Computed values

| Formula | Symmetry | Theory | Remark | Lattice parameter along the a axis [Å] | b-axis lattice constant [Å] | c lattice constant [Å] | Density ρ [g/cm³] | Mean nearest-neighbour (NN) spacing [Å] |
|---|---|---|---|---|---|---|---|---|
| RuF2Br2 | Cmmm | rVV10 | not the ground state | 7.182 | 7.446 | 3.739 | 4.964 | 2.159 |